DFT results

amorphous InGaZnO4 with 6.9 OH per 100 Å² of surface, tetrakis(dimethylamido)hafnium adsorbed, 1.16 nm² periodic slab model by transition-state theory on ωB97M-V//r2SCAN+rVV10 (remark: not checked against measurements; a lower, reacted state exists; one patch of a glass that a learned potential made; the slab has a lower form) → Arrhenius activation energy of molecular desorption (250 °C) 2.69 eV, log10 of the rate constant of molecular desorption in s⁻¹ (150 °C) -9.1, log10 of the rate constant of molecular desorption in s⁻¹ (250 °C) -2.9, log10 of the rate constant of molecular desorption in s⁻¹ (350 °C) 1.2, log10 of the rate constant of molecular desorption in s⁻¹ (450 °C) 4.2
bare Ru(0001), tricarbonyl(trimethylenemethane)ruthenium adsorbed on a full inhibitor layer of aniline (bound by aniline → C6H6N* + ½ H2; 1.9 per nm²), less one molecule per cell,, 1.57 nm² cell by transition-state theory on r2SCAN+rVV10 (remark: not checked against measurements; with estimated vibrations) → Arrhenius activation energy of molecular desorption (250 °C) 4.03 eV, log10 of the prefactor of molecular desorption in s⁻¹ (250 °C) 18.2, log10 of the rate constant of molecular desorption in s⁻¹ (150 °C) -29.8, log10 of the rate constant of molecular desorption in s⁻¹ (250 °C) -20.6, log10 of the rate constant of molecular desorption in s⁻¹ (350 °C) -14.4